Crystal, Method, Smallest bond length between Br of the adsorbate and Nb of the surface [Å], C–H bond length in the adsorbate [Å], C–Br bond length in the adsorbate [Å]
CH₃Br* on Si-terminated NbSi₂(101̄2), rev-vdW-DF2, 2.88, 1.09, 1.98